Compound  Case  Functional  Remark  Result
atomic O adsorbed on Al-terminated θ-CuAl2(001) precovered with 13.7 O per nm²  1.46 nm² cell  optB88-vdW//rev-vdW-DF2  the same calculation in rev-vdW-DF2 missed its lab check on clean surfaces; the surface itself rearranges; the layer rearranges into a higher form than its reference, and a lower one may exist; the layer has a lower arrangement that the search missed; may include a further rebuilding of the surface  formation energy ΔE_f with respect to gaseous H2O and H2 -1.90 eV; adsorption energy difference from the bare surface (positive if weaker) 0.39 eV
free pair of neutral fluorine and yttrium atoms  most stable electronic state found, E = 0 for the dissociated atoms  scalar-relativistic CCSD(T)  not checked against measurements  interatomic potential at 1.6 Å -4.840 eV
bare Ru(0001) surface  surface Ru atom (bonded to 2 H and 9 Ru; level with the adsorbate-free surface's top heavy atom) beside the adsorbed product of the step SiH2* → SiH* + H* (earlier: SiH4 dissociates at its bond to H, then the fragment gives H to the face), adsorbed at an areal density of 0.99/nm²  r2SCAN+rVV10  one H had left the Si atom beforehand, which the equation doesn't show; the product may have lower forms  bond distance R(Ru–H) 1.90 Å; lower end of the Ru–Ru bond-length range 2.60 Å; longest Ru–Ru bond length 2.74 Å
amorphous-phase Ga2O3  O atom (bonded to 3 Ga; 3.86 Å from the defect) at interstitial H (charge -1; as a hydroxyl; nearest metals Ga at 2.4 Å, Ga at 2.7 Å, Ga at 2.8 Å, Ga at 2.9 Å and Ga at 3.1 Å)  r²SCAN  not checked against measurements; a learned potential made the glass; metals trap two of the electrons, and in HSE06 such forms are almost never as stable as charge +1; without the cell's charged background, about 0.2 eV higher per unit of positive charge; with the core hole its sign may differ  ΔE_B(O 1s, initial state) with respect to the pristine-film O average -0.29 eV; initial-state chemical shift of the O 1s XPS binding energy from the same atom's defect-free value 0.03 eV